Calculated properties

According to HSE06 ΔSCF, a C atom (bonded to 1 C at 1.49 Å and 3 Si at 1.95 to 2.00 Å; bonded to the added C; 1.1 Å into the 4H-SiC from the interface) at interstitial C (charge +2; 0.9 Å into the 4H-SiC from the interface) in a stack of SiO<sub>2</sub>/4H-SiC(1-100) (remark: atoms' shifts narrowly missed their lab check; one small model of the interface; includes a wider rearrangement of the stack; atoms move off their sites) has a core-level C 1s binding-energy shift (relative to the mean line inside the 4H-SiC without the defect) of 2.37 eV.
According to HSE06 on r²SCAN geometries, an O atom (bonded to 1 In and 3 Zn at 1.95 to 2.25 Å) in amorphous In-Zn oxide (In:Zn = 1:5) (defect-free, quenched sample 3) (remark: such values missed their lab check; a learned potential made the glass) has a quadrupole coupling C_Q of ¹⁷O of 3.90 MHz.
At the G0W0@ωB97X-D3(BJ)//ωB97X-D3(BJ) level, gaseous TiCl4(NMe3) (name: tetrachloro(trimethylamine)titanium) (remark: not checked against measurements) shows a binding energy of occupied level 7 (counted from the highest, with levels of like energy grouped) of 12.8 eV, a binding energy of occupied level 8 (counted from the highest, with levels of like energy grouped) of 13.5 eV, a binding energy of occupied level 9 (counted from the highest, with levels of like energy grouped) of 13.8 eV, a binding energy of occupied level 10 (counted from the highest, with levels of like energy grouped) of 14.2 eV, a binding energy of occupied level 11 (counted from the highest, with levels of like energy grouped) of 15.0 eV and a binding energy of occupied level 12 (counted from the highest, with levels of like energy grouped) of 16.9 eV.
According to RPBE//rev-vdW-DF2, MoO<sub>2</sub>Cl<sub>2</sub> on CO-precovered Mo(110) (10.7 CO/nm²) (1.12 nm² surface supercell) (remark: the same calculation in rev-vdW-DF2 missed its lab check on clean surfaces; it may split as it lands) has an adsorption energy (negative if bound) of 1.99 eV and a change in adsorption energy from the clean surface (positive if weaker) of 4.87 eV.